Within PBE, W4Mo3N7 [P3m1, No. 156] (remark: doubtful: it includes the strain energy of another functional's geometry) is found to have a total energy minus that of the P-6m2 configuration in which 21% of pairs are unlike of 6.478 meV atom⁻¹.